First-principles data

PET-OMat-S (machine-learned potential) predicts that Y2Cu2S5 (P42/m) has a min. optical phonon freq. at Γ (imag. as negative) of 39.98 1/cm.
PET-OMat-S (machine-learned potential) predicts that Al1 Pt2 (Pnma) (+1.5% (100) biaxial strain) has a ΔE vs. the undeformed cell of 6.344 meV per atom and a half-trace of the in-plane stress tensor (compression negative) of 4.462 GPa.